When the Sc–Li complex (Sc_Al–Li_Al) in AlN (charge +1, spin 3/2, about Cs symmetry, nucleus: N with 2 Al at 1.86 Å, 1 Li at 1.99 Å and 1 Sc at 2.03 Å, 3.28 Å from the atom with the most spin) is calculated with DD-PBE0 on HSE06 geometries, the a_iso(¹⁴N) is 6.26 MHz, the dipolar hyperfine coupling T of ¹⁴N (A∥ = A_iso + 2T) is 3.05 MHz, the ¹⁴N nuclear quadrupole coupling constant is 1.73 MHz and the Voronoi spin population of the atom is 0.264 electrons.